Calculated properties

r²SCAN run on cubic ScZrOs2 (111) surface in Fm-3m, cubic finished: surface energy = 2.75 J/m²
r²SCAN run on triclinic Ca4MgAl2Si3O14 (100) surface in P1, triclinic finished: surface energy = 1.13 J/m²
r2SCAN+rVV10 run on monoclinic Na2LiAlF6 (10-1) surface in P21/c, monoclinic finished: surface energy = 0.72 J/m²
r²SCAN run on tetragonal Nb5GaSb2 (110) surface in I4/mcm, tetragonal finished: surface energy = 1.69 J/m²
r²SCAN run on orthorhombic Sc4MgIn3 (111) surface in Pmma, orthorhombic (remark: perhaps lowered by a distortion) finished: surface energy = 1.24 J/m²
r2SCAN+U run on scheelite-type barium molybdate (114) surface in I41/a, tetragonal finished: surface energy = 0.53 J/m²
r2SCAN+rVV10 run on FeSi-type ZrSb (201) surface finished: surface energy = 1.43 J/m²
r²SCAN run on Pb2In3Br7 in Cmc21, (110) surface (remark: perhaps lowered by a distortion) finished: surface energy = 0.13 J/m²
r²SCAN run on BeGeP2 in I-42d, (116) surface finished: surface energy = 1.23 J/m²
r²SCAN run on tetragonal PaSc3Os4 (100) surface in P4/mmm, tetragonal finished: surface energy = 2.14 J/m²
r²SCAN run on Ni2Si3 in P63/mmc, (10-13) surface, no spin finished: surface energy = 1.59 J/m²
r2SCAN+rVV10 run on rhombohedral YSb3Te6 (0001) surface in R3m, rhombohedral finished: surface energy = 0.18 J/m²